MgHfN2 in R-3m, -1% uniaxial strain along [0001] by rVV10 => energy relative to the unstrained cell 1.378 meV/atom, uniaxial stress, positive in tension -3.414 GPa
Na2ThAs2 in P-3m1, +1.2% biaxial strain in the (11-20) plane by DFT (PBEsol) => energy relative to the unstrained cell 1.958 meV/atom, mean in-plane stress, positive in tension 0.991 GPa
Zn3SSe2 in I-4m2, +2.4% biaxial strain in the (001) plane by PBEsol+D3 => energy relative to the unstrained cell 5.452 meV/atom, mean in-plane stress, positive in tension 1.844 GPa
Rh2Cu3 in R-3m, +1% biaxial strain in the (0001) plane by PET-MAD-S 1.6 (machine-learned potential) => energy relative to the unstrained cell 2.379 meV/atom, mean in-plane stress, positive in tension 2.966 GPa